Computed values

compound & space group & case & functional & ⟨ε⊥⟩ [%] \\
\hline
CsRbGeCl4 & I4mm & +2% uniaxial strain along [110] & HSE06 & -0.627 \\
rhombohedral BN & - & ε_[11-20] = +1.5%, uniaxial & r²SCAN+rVV10 & -0.147 \\
Cu2 O2 Sr1 & I41/amd, #141 & ε_[110] = -1.6%, uniaxial & r2SCAN & 0.491 \\
beta-BeO & - & ε_[110] = +2%, uniaxial & HSE06 & -0.355 \\
chalcopyrite CdSnAs2 & - & ε_[110] = +3%, uniaxial & r2SCAN & -0.899 \\
Al3 Ga3 P2 Sb4 & P3m1, #156 & ε_[11-20] = +0.75%, uniaxial & r2SCAN & -0.196 \\
As2 Bi1 Cs1 Zn4 & P4/mmm, #123 & ε_[001] = +1%, uniaxial & r2SCAN & -0.192 \\
Zr4CdGa & I422 & -2% uniaxial strain along [110] & r2SCAN & 0.794 \\
O2 Si1 & I-42d, #122 & ε_[110] = +3%, uniaxial & r2SCAN & 0.036 \\
ZrAl3-type Pd3In & - & ε_[001] = +2%, uniaxial & r2SCAN & -0.849 \\
Ge1 Mn1 Sr1 & P4/nmm, #129 & ε_[001] = -2%, uniaxial & PBEsol & 0.323 \\
Al4 As1 In1 P4 & R3m, #160 & ε_[1-100] = +1%, uniaxial & r2SCAN & -0.248 \\
Pd8Te & I4/mmm & +2% uniaxial strain along [001] & r2SCAN & -0.821 \\
chalcopyrite CuAlS2 & I-42d, #122 & ε_[001] = +1%, uniaxial & r2SCAN & -0.386 \\
Al2 Se4 Zn1 & P-42m, #111 & ε_[110] = -0.75%, uniaxial & r2SCAN & 0.172 \\
K3 Se1 Ta1 Te3 & R3m, #160 & ε_[1-100] = +0.8%, uniaxial & HSE06 & -0.438 \\
As3 Ga7 P3 Sb1 & R3m, #160 & ε_[0001] = +2.4%, uniaxial & r2SCAN & -0.389 \\
Ga3AlN2P2 & P3m1 & +0.75% uniaxial strain along [11-20] & PBEsol & -0.214 \\
Al4 N1 Sb3 & I-42m, #121 & ε_[110] = +4.5%, uniaxial & r2SCAN & -1.270 \\
Ga1 Sb1 & R-3m, #166 & ε_[0001] = +1%, uniaxial & r2SCAN & -0.185 \\
Hf1 Ru3 Zr2 & P4/mmm, #123 & ε_[001] = -4.5%, uniaxial & r2SCAN & 0.998 \\
Be1 S2 Zn1 & P-4m2, #115 & ε_[001] = +3%, uniaxial & r2SCAN & -0.972 \\
Ba1 O3 Si1 & R-3m, #166 & ε_[1-100] = -3%, uniaxial & r2SCAN & 0.693 \\
Al4 As1 In1 Sb4 & R3m, #160 & ε_[11-20] = -0.75%, uniaxial & r2SCAN & 0.184 \\